Simulation summary

InSc3O6 in Cm, monoclinic, zinc substitutional on scandium (site 1 of 3), x_Zn = 16.7% by WC => net magnetic moment of the simulation cell (spin only) 1 μB, maximum local spin moment 0.195 μB